Simulation summary

## rhombohedral rhodium platinum hydride (Rh₃Pt₇H₂) (#166)
DFT-r2SCAN results
calculated band gap: 0.00 eV

## monoclinic Cr₂SeS₂ (#15)
DFT-HSE06 results
calculated band gap: 0.96 eV

## monoclinic PtBr₂ (platinum(II) bromide) (#14)
DFT-HSE06 results
calculated band gap: 1.84 eV

## GeNCl (Pca21)
DFT-HSE06 results
calculated band gap: 4.58 eV

## CdBr2F8 (P4/mcc)
DFT-HSE06 results
calculated band gap: 4.07 eV

## CsBi(SO4)2 (P-3)
DFT-HSE06 results
calculated band gap: 6.11 eV

## tetragonal strontium zinc telluride (SrZn₃Te₄) (#121)
DFT-HSE06 results
calculated band gap: 1.83 eV

## tetragonal lanthanum zinc oxide (La₂ZnO₄) (#139)
DFT-HSE06 results
calculated band gap: 2.03 eV

## orthorhombic Na₂CdSiO₄ (#31)
DD-r2SCANH with spin-orbit coupling results
calculated band gap: 6.02 eV

## orthorhombic K₃Sn₃Sb₂As (#36)
an optimally tuned hybrid with spin-orbit coupling results
calculated band gap: 0.94 eV

## tetragonal thallium silver cadmium selenide (TlAgCdSe₂) (#119)
DFT-HSE06 results
calculated band gap: 1.47 eV

## hexagonal YMgAl intermetallic (#189)
DFT-r2SCAN results
calculated band gap: 0.00 eV

## tetragonal Li₃Pd₂Bi₂ intermetallic (#115)
DFT-r2SCAN results
calculated band gap: 0.00 eV

## orthorhombic cesium palladium telluride (Cs₂Pd₃Te₄) (#69)
DFT-HSE06 results
calculated band gap: 1.16 eV

## rhombohedral radium actinium tantalum oxide (Ra₂AcTaO₆) (#146)
DD-r2SCANH with spin-orbit coupling results
calculated band gap: 5.84 eV

## monoclinic Ca₄LaO(BO₃)₃ (lanthanum calcium oxyborate) (#8)
DFT-r2SCAN results
calculated band gap: 4.96 eV

## monoclinic nickel chromium sulfide (NiCr₂S₄) (#12)
r2SCAN+rVV10 results
calculated band gap: 0.15 eV

## orthorhombic SrGeSeS (#26)
DFT-HSE06 results
calculated band gap: 1.19 eV

## orthorhombic potassium yttrium zinc telluride (KYZnTe₃) (#63)
r2SCAN+rVV10 results
calculated band gap: 1.69 eV

## tetragonal rubidium lutetium indium fluoride (Rb₂LuInF₆) (#87)
r2SCAN+rVV10 results
calculated band gap: 4.07 eV

## K2ZnCH6 (Pnma)
DFT-HSE06 results
calculated band gap: 5.35 eV

## tetragonal ZnAu₂SiSe₄ (#82)
DFT-HSE06 results
calculated band gap: 0.88 eV

## beta-silver gallium oxide
DFT-HSE06 results
calculated band gap: 1.86 eV
measured: band gap 2.18 eV (β, cristobalite structure)

## tetragonal potassium lithium magnesium sulfide (KLiMgS₂) (#119)
r2SCAN+rVV10 results
calculated band gap: 3.81 eV

## MgInP3O9 (P-6c2)
DFT-HSE06 results
calculated band gap: 4.25 eV

## monoclinic rubidium thallium platinum selenide (RbTlPt₃Se₄) (#8)
DFT-HSE06 results
calculated band gap: 1.46 eV

## monoclinic Sn₃Se₂S (#11)
DFT-HSE06 results
calculated band gap: 0.53 eV

## tetragonal MgTeO₄ (#109)
DFT-r2SCAN results
calculated band gap: 0.72 eV

## monoclinic RbAuBr₂Cl (#12)
DFT-HSE06 results
calculated band gap: 0.76 eV

## tetragonal beryllium zinc tin antimonide (BeZnSn₂Sb₄) (#121)
DFT-HSE06 results
calculated band gap: 0.22 eV

## rhombohedral potassium yttrium germanide (KYGe₄) (#166)
DFT-r2SCAN results
calculated band gap: 0.00 eV

## Ba(BF4)2 (C2/m)
DFT-HSE06 results
calculated band gap: 10.76 eV